When a neutral Tl vacancy in Li2ThTl2S4 [C2/m] (36-atom cell, from the pure elements) is calculated with MACE-MPA-0 (machine-learned potential), the E_form is 0.87 eV.

We ran GGA-PBEsol on a neutral aluminum antisite on the titanium site (Al_Ti) in TiPt2Al [P4/mmm] (in-plane strain: -1% biaxial, plane: (001), cell size: 48 atoms, μ_i = μ_i(pure element)) and found that its E_form is 0.53 eV.